the formation of the RhO⁺/I⁻ ion pair in electron collisions with free RhOI molecules was studied in CCSD(T)//ωB97X-D3(BJ) (remark: not checked against measurements; some of this molecule's thresholds have a large triples correction), where its thermodynamic threshold energy at 0 K equals 8.02 eV. the gas-phase dissociative electron attachment e⁻ + EtSH → C2H5 + SH⁻ (parent molecule: ethanethiol) was studied in CCSD(T)//ωB97X-D3(BJ) (remark: not checked against measurements), where its thermodynamic threshold energy at 0 K equals 0.85 eV. the gas-phase dissociative ionization e⁻ + ZnHMe → ZnH⁺ + CH3 + 2 e⁻ was studied in PBE0-D3(BJ)//ωB97X-D3(BJ) (remark: not checked against measurements), where its thermodynamic threshold energy at 0 K equals 10.95 eV. the gas-phase dissociative electron attachment e⁻ + Ga(vinyl)2 → Ga(vinyl) + C2H3⁻ was studied in B2GP-PLYP-D3(BJ)//ωB97X-D3(BJ) (remark: not checked against measurements), where its thermodynamic threshold energy at 0 K equals 1.19 eV. the gas-phase dissociative electron attachment e⁻ + nPrCHO → CH3CH2CHCHO⁻ + H (parent molecule: butanal) was studied in B2GP-PLYP-D3(BJ)//ωB97X-D3(BJ) (remark: not checked against measurements), where its thermodynamic threshold energy at 0 K equals 2.09 eV. Within ωB97M-V//ωB97X-D3(BJ), the gas-phase ion-pair formation e⁻ + HfCl2(OEt) → HfCl(OEt)⁺ + Cl⁻ + e⁻ (remark: not checked against measurements) is found to have a thermodynamic threshold energy at 0 K of 8.33 eV. Within B2GP-PLYP-D3(BJ)//ωB97X-D3(BJ), dissociative electron attachment to gas-phase Ni(CO)$_3$(PH$_3$) producing Ni(CO)$_3$⁻ and PH$_3$ (remark: not checked against measurements; the double hybrid and the other functionals disagree; spin-contaminated) is found to have a thermodynamic threshold energy at 0 K of 0.60 eV. Within CCSD(T)//ωB97X-D3(BJ), the reaction ZnCl$_2$(PH$_3$)(g) + e⁻ → ZnCl(PH$_3$)⁺(g) + Cl(g) + 2e⁻ (remark: not checked against measurements) is found to have a thermodynamic threshold energy at 0 K of 10.70 eV. Within PBE0-D3(BJ)//ωB97X-D3(BJ), dissociative ionization of gaseous SrCl$_2$ into SrCl + Cl⁺ + 2 e⁻ by electron impact (remark: not checked against measurements) is found to have a thermodynamic threshold energy at 0 K of 17.76 eV. the dissociative (e,2e) ionization of gas-phase B(SiH$_3$)$_3$ to SiH$_3$⁺ and neutral B(SiH$_3$)$_2$ was studied in CCSD(T)//ωB97X-D3(BJ) (remark: not checked against measurements), where its thermodynamic threshold energy at 0 K equals 11.56 eV. the formation of the SF⁺/O⁻ ion pair in electron collisions with free SOF molecules was studied in r²SCAN-D4//ωB97X-D3(BJ) (remark: not checked against measurements), where its thermodynamic threshold energy at 0 K equals 14.14 eV. Within B2GP-PLYP-D3(BJ)//ωB97X-D3(BJ), the gas-phase dissociative electron attachment e⁻ + AlH2(OEt) → AlH2 + OEt⁻ (remark: not checked against measurements) is found to have a thermodynamic threshold energy at 0 K of 3.35 eV. the dissociative (e,2e) ionization of gas-phase Ta(SH)$_2$ to SH⁺ and neutral Ta(SH) was studied in r²SCAN-D4//ωB97X-D3(BJ) (remark: not checked against measurements; a ground state's spin is unsure), where its thermodynamic threshold energy at 0 K equals 14.39 eV. Within B2GP-PLYP-D3(BJ)//ωB97X-D3(BJ), the gas-phase ion-pair formation e⁻ + CH2FCH=CH2 → C2H3⁺ + CH2F⁻ + e⁻ (parent molecule: 3-fluoropropene) (remark: not checked against measurements) is found to have a thermodynamic threshold energy at 0 K of 12.75 eV. Within PBE0-D3(BJ)//ωB97X-D3(BJ), the gas-phase dissociative electron attachment e⁻ + ZnHEt → ZnEt + H⁻ (remark: not checked against measurements) is found to have a thermodynamic threshold energy at 0 K of 2.57 eV. dissociative ionization of gaseous CH$_2$CHO into C$_2$H$_3$ + O⁺ + 2 e⁻ by electron impact (parent molecule: vinoxy radical) was studied in B2GP-PLYP-D3(BJ)//ωB97X-D3(BJ) (remark: not checked against measurements), where its thermodynamic threshold energy at 0 K equals 19.02 eV. the gas-phase dissociative ionization e⁻ + TaCl3(OiPr) → TaCl3⁺ + OiPr + 2 e⁻ was studied in r²SCAN-D4//ωB97X-D3(BJ) (remark: not checked against measurements), where its thermodynamic threshold energy at 0 K equals 12.06 eV. the gas-phase dissociative ionization e⁻ + AlMe(PH3) → Al(PH3)⁺ + CH3 + 2 e⁻ was studied in PBE0-D3(BJ)//ωB97X-D3(BJ) (remark: not checked against measurements), where its thermodynamic threshold energy at 0 K equals 8.20 eV. Within PBE0-D3(BJ)//ωB97X-D3(BJ), the gas-phase dissociative ionization e⁻ + Ni(CO)2(CNMe) → Ni(CO)(CNMe)⁺ + CO + 2 e⁻ (CNMe: methyl isocyanide) (remark: not checked against measurements; the double hybrid and the other functionals disagree) is found to have a thermodynamic threshold energy at 0 K of 7.78 eV. the electron-impact fragmentation of Co(C$_2$H$_4$)$_2$ gas into the anion Co(C$_2$H$_4$)⁻ and the cation C$_2$H$_4$⁺ was studied in ωB97M-V//ωB97X-D3(BJ) (remark: not checked against measurements; unsure, as CCSD(T) disagrees; spin-contaminated; a ground state's spin is unsure), where its thermodynamic threshold energy at 0 K equals 11.51 eV. the gas-phase dissociative ionization e⁻ + MoCl4(OEt) → MoCl3(OEt)⁺ + Cl + 2 e⁻ was studied in r²SCAN-D4//ωB97X-D3(BJ) (remark: not checked against measurements), where its thermodynamic threshold energy at 0 K equals 10.35 eV. the reaction SnBr$_3$I(g) + e⁻ → SnBr$_2$I⁺(g) + Br(g) + 2e⁻ was studied in ωB97M-V//ωB97X-D3(BJ) (remark: not checked against measurements), where its thermodynamic threshold energy at 0 K equals 10.92 eV. Within ωB97M-V//ωB97X-D3(BJ), the gas-phase dissociative electron attachment e⁻ + guan → (CH3)2CHNCNCH(CH3)2⁻ + NMe2 (parent molecule: the neutral radical of the N,N'-diisopropyl-2-dimethylamidoguanidinato ligand) (remark: not checked against measurements) is found to have a thermodynamic threshold energy at 0 K of 1.23 eV. the gas-phase dissociative electron attachment e⁻ + GeH2(CO) → GeH(CO) + H⁻ was studied in ωB97M-V//ωB97X-D3(BJ) (remark: not checked against measurements), where its thermodynamic threshold energy at 0 K equals 1.97 eV.